First-principles data

- pristine (110) facet of AlAs, reaction H2Se(g) → SeH* + H* (dissociative adsorption; SeH goes to the Al atom and H to the As atom) at two bonded surface atoms (bare Al and bare As), 1.36 nm² supercell: r2SCAN+rVV10 new Se-Al bond length in the product 2.34 Å, new H-As bond length in the product 1.51 Å